Calculations on Ag_Nb substitutional defect in amorphous Ni60Nb40 (unweighted average over sites) with PBEsol on r²SCAN geometries (remark: the same calculation in r2SCAN missed its lab check; a learned potential made the glass; only 2 sites gave a value; sites were chosen for an easy hop of the host's atom) yield an activation energy offset from niobium self-diffusion by vacancy hopping (migration energy difference minus vacancy binding energy) of 0.01 eV.